DFT results

At the PBEsol+SOC level, BaPbUCoO6 (P4/nmm) (remark: doubtful) shows a density of states within about 0.4 eV of the Fermi level of 0.596 states/eV per atom.
According to r²SCAN, SiCP2 (P2/m) has a density of states within about 0.4 eV of the Fermi level of 0.184 states/eV per atom.